First-principles data

* Cr3Si-type Nb$_{3}$Si: SevenNet-0 (machine-learned potential) lowest zone-centre optic mode frequency (negative when imaginary) 104.1 1/cm
* Mo$_{2}$Zn (space group P-3m1): HSE03 lowest zone-centre optic mode frequency (negative when imaginary) 127.3 1/cm